Computed values

When Mg-site Al (Al_Mg) in MgCuP [No. 62] is calculated with HSE06 hybrid DFT (remark: further charges may be stable), the E(+1/0) - E_VBM is 0.49 eV and the E_CBM - E(+1/0) is 0.00 eV. We ran HSE06 hybrid DFT on N-site S (S_N) in hexagonal antiperovskite Ba3SbN and found that its E(+1/0) - E_VBM is 1.43 eV and its E_CBM - E(+1/0) is 0.00 eV. When an Ag vacancy (V_Ag) in Ag2HgGeS4 [No. 7] (site at 0.23 0.32 0.75, multiplicity 2, Wyckoff letter a) is calculated with r²SCAN with HSE06 band edges (remark: further charges may be stable), the E(+1/-1) - E_VBM is 0.12 eV and the E_CBM - E(+1/-1) is 1.42 eV. We ran HSE06 hybrid DFT on a H interstitial defect (H_i) in InAsSe3 [No. 36] and found that its E(+1/-1) - E_VBM is 0.83 eV and its E_CBM - E(+1/-1) is 0.39 eV. We ran DD-RSH-CAM on Ge on Sb's site in GeSb2Te4 [R3m] (site 3a at 0 0 0.57) and found that its E(0/-1) - E_VBM is 0.00 eV and its E_CBM - E(0/-1) is 0.34 eV. When Ge-site Al (Al_Ge) in AgGeSiP3 [No. 8] is calculated with r²SCAN with HSE06 band edges (remark: Its formation energy is below zero at every Fermi level, so either the crystal takes up this defect in bulk, or a competing phase that would limit it isn't listed), the E(0/-1) - E_VBM is 0.04 eV and the E_CBM - E(0/-1) is 0.27 eV. We ran HSE06 hybrid DFT on Mg on Cu's site in SrCuScSe2S [Cmcm] (remark: further charges may be stable) and found that its E(+1/0) - E_VBM is 1.59 eV and its E_CBM - E(+1/0) is 0.03 eV. We ran DD-RSH-CAM on interstitial H in Zr3Sn2Se8 [C2/m] and found that its E(+1/0) - E_VBM is 0.85 eV and its E_CBM - E(+1/0) is 0.00 eV. When Si-site As (As_Si) in BaSiF6 [No. 166] is calculated with DD-RSH-CAM, the E(+1/-1) - E_VBM is 8.71 eV, the E_CBM - E(+1/-1) is 5.76 eV, the E(-1/-2) - E_VBM is 11.42 eV, the E_CBM - E(-1/-2) is 3.04 eV, the E(-2/-3) - E_VBM is 11.51 eV and the E_CBM - E(-2/-3) is 2.96 eV. We ran HSE06 hybrid DFT on Ge-site As (As_Ge) in yavapaiite-type BaGe(PO4)2 and found that its E(+1/-1) - E_VBM is 3.50 eV and its E_CBM - E(+1/-1) is 3.03 eV. When O-site C (C_O) in Lu2WO6 [No. 19] (site at 0.18 0.64 0.82, multiplicity 4, Wyckoff letter a) is calculated with HSE06 hybrid DFT (remark: further charges may be stable), the E(+4/+1) - E_VBM is 2.81 eV, the E_CBM - E(+4/+1) is 2.15 eV, the E(+1/0) - E_VBM is 3.30 eV, the E_CBM - E(+1/0) is 1.67 eV, the E(0/-2) - E_VBM is 3.38 eV and the E_CBM - E(0/-2) is 1.58 eV. When a F vacancy (V_F) in CaSnF6 [No. 148] is calculated with r²SCAN with HSE06 band edges, the E(+1/0) - E_VBM is 5.43 eV, the E_CBM - E(+1/0) is 2.72 eV, the E(0/-1) - E_VBM is 6.09 eV and the E_CBM - E(0/-1) is 2.06 eV. We ran HSE06 hybrid DFT on an Al-on-Si antisite defect (Al_Si) in Ru3Al2Si3 [No. 2] (2i position, fractional coordinates 0.46, 0.58, 0.65) and found that its E(0/-1) - E_VBM is 0.00 eV and its E_CBM - E(0/-1) is 0.60 eV. We ran r²SCAN+rVV10 with HSE06 band edges on I-site Te (Te_I) in La2GeI2 [No. 166] and found that its E(0/-1) - E_VBM is 0.05 eV and its E_CBM - E(0/-1) is 0.65 eV. We ran HSE06 hybrid DFT on a Te vacancy (V_Te) in BaAl2Te4 [No. 125] (remark: further charges may be stable) and found that its E(+2/0) - E_VBM is 0.92 eV and its E_CBM - E(+2/0) is 1.34 eV. We ran HSE06 hybrid DFT on O-site N (N_O) in two-layer pseudowollastonite (CaSiO3) [No. 15] (8f lattice site located at 0.11, 0.31, 0.75) (remark: further charges may be stable) and found that its E(0/-1) - E_VBM is 2.14 eV and its E_CBM - E(0/-1) is 4.40 eV. We ran r²SCAN+rVV10 with HSE06 band edges on P on Al's site in In7AlP8 [F-43m] and found that its E(+2/+1) - E_VBM is 0.72 eV, its E_CBM - E(+2/+1) is 0.97 eV, its E(+1/0) - E_VBM is 0.95 eV, its E_CBM - E(+1/0) is 0.74 eV, its E(0/-1) - E_VBM is 1.61 eV and its E_CBM - E(0/-1) is 0.08 eV. We ran r²SCAN with HSE06 band edges on Sc-site Mn (Mn_Sc) in cubic Sc2O3 (24d: 0.29, 0, 0.25) and found that its E(-1/-2) - E_VBM is 5.69 eV and its E_CBM - E(-1/-2) is 0.01 eV. When Pb-site Tl (Tl_Pb) in PbTiO3 [No. 15] is calculated with r²SCAN with HSE06 band edges, the E(+1/-1) - E_VBM is 0.99 eV and the E_CBM - E(+1/-1) is 2.86 eV. When O-site C (C_O) in Rh2O3(II)-type Al2O3 (8d: 0.15, 0.39, 0.4) is calculated with r²SCAN with HSE06 band edges, the E(+1/-1) - E_VBM is 3.46 eV, the E_CBM - E(+1/-1) is 4.03 eV, the E(-1/-2) - E_VBM is 5.29 eV and the E_CBM - E(-1/-2) is 2.20 eV. When Bi-site Pb (Pb_Bi) in Bi2Ge3O9 [No. 176] is calculated with r²SCAN with HSE06 band edges, the E(0/-1) - E_VBM is 1.22 eV and the E_CBM - E(0/-1) is 3.31 eV. We ran r²SCAN+rVV10 with HSE06 band edges on Nd on Sr's site in SrCuSb [P63/mmc] (remark: 4f levels left out) and found that its E(+1/0) - E_VBM is 0.24 eV and its E_CBM - E(+1/0) is 0.16 eV. We ran DD-RSH-CAM on Li on Mg's site in Mg5Se4S [Immm] (site 2a at 0 0 0) (remark: further charges may be stable) and found that its E(0/-1) - E_VBM is 0.03 eV and its E_CBM - E(0/-1) is 3.12 eV. We ran HSE06 hybrid DFT on a Se-on-Al antisite defect (Se_Al) in ordered AgAlTe0.5Se1.5 [No. 5] and found that its E(+1/0) - E_VBM is 0.61 eV, its E_CBM - E(+1/0) is 1.58 eV, its E(0/-1) - E_VBM is 0.86 eV, its E_CBM - E(0/-1) is 1.34 eV, its E(-1/-3) - E_VBM is 2.05 eV and its E_CBM - E(-1/-3) is 0.15 eV.